Simulation summary

According to DD-PBE0 on HSE06 geometries, an antimony substitutional next to a carbon interstitial defect (Sb_Si–Cᵢ) in diamond cubic silicon in Fd-3m, cubic (charge 0, spin 1/2, about Cs symmetry, nucleus: Si with 4 Si at 2.33 to 2.36 Å, 3.71 Å from the atom with the most spin, mean of 2 alike) has a Voronoi spin population of the atom of 0.028 electrons.
According to r²SCAN, zinc-site magnesium next to a vacancy on the gallium sublattice (MgZn–VGa) in monoclinic IGZO in P2/m, monoclinic (Ga and Zn ordered in rows, charge -3, atom: Mg with 5 O at 1.96 to 2.06 Å, part of the defect) has a ground-state Bader charge of Mg of 1.67 e.
At the HSE06 level, an adsorbed W atom on an isolated WSe₂ monolayer (2H polytype) with both in-plane lattice constants expanded by 2% (remark: the same atoms are lower as another defect; such values missed their lab check) shows a transition level ε(-/2-) measured from the VBM of 2.04 eV, a transition level ε(-/2-) measured down from the CBM of -0.25 eV and a charge-state transition energy E(-1/-2) on the absolute vacuum scale of -3.52 eV.
According to harmonic transition-state theory on RPBE//rev-vdW-DF2, Ru(acac)2(ad) → Ru(acac)(ad) + acac(ad) on the (10-11) face of ruthenium (acac: acetylacetonate) (remark: no saddle, and the path may rise further) has a log10 of the forward rate constant in s⁻¹ at 200 °C of 5.8, a log10 of the forward rate constant in s⁻¹ at 300 °C of 7.2 and a log10 of the forward rate constant in s⁻¹ at 400 °C of 8.3.
According to rev-vdW-DF2, BH₃* → BH₂* + H* on Mo(110) precovered with 10.7 F/nm² (slab cell with a surface area of 1.12 nm²) (remark: this method missed its lab check on clean surfaces' barriers; the layer rearranges into a higher form than its reference, and a lower one may exist; the layer has a lower arrangement that the search missed) has an Ea from the adsorbed reactant of 0.15 eV and a reverse barrier referenced to the products adsorbed separately of 0.46 eV.
At the r²SCAN level, an O atom (bonded to 2 Ga and 1 Zn; 3.02 Å from the defect) at an O vacancy (charge 0; the missing O was bonded to 3 Ga; nearest metals Ga at 1.6 Å, Ga at 1.7 Å, Ga at 2.4 Å, Ga at 2.8 Å and Ga at 3.2 Å) in amorphous In-Ga-Zn oxide (In:Ga:Zn = 1:4:1) (remark: not checked against measurements; a learned potential made the glass; with the core hole its sign may differ) shows an O 1s binding energy shift in the initial-state approximation, relative to the O mean in the pristine film of -0.01 eV and an initial-state O 1s core-level binding energy shift relative to the same atom in the defect-free structure of 0.01 eV.
According to r2SCAN+rVV10, TiO₂:Hf (rutile, 1 Hf_Ti in 8 f.u.) (C2 film in (001) orientation, strained +2% along both in-plane directions) (remark: not checked against measurements) has a normalised weight w_O at the valence band edge of 0.96 and a normalized projection of the CBM onto Ti atoms of 0.95.
At the r2SCAN+rVV10 level, a (001) superlattice of perovskite SrTiO3 and CaZrO3 (1 and 1 cation planes in turn, stress-free, space group Pc, pseudocubic axes a ≤ b) (remark: not checked against measurements) shows a lattice constant a of 3.971 angstrom, a length of lattice vector b of 3.971 angstrom, a c of 3.953 angstrom, a cell volume per formula unit of 62.34 Å³, a ⟨B–X–B⟩ angle (B = octahedral cation, X = bridging anion) of 154.9 ° and a greatest deviation of any interaxial angle from 90° of 0.6 °.